Q: What does vdW-DF3-opt1 give for Sr2Cu2SSeF2 in P4mm?
A: The calculated widest gap near the Fermi level is 1.483 eV and the calculated gap between filled and empty levels is 1.483 eV.

Task: estimate the DFT (r2SCAN) result for the (110) surface of Sn3Se4 in C2/m (3.8 Å film).
Answer: calculated smallest direct gap 0.811 eV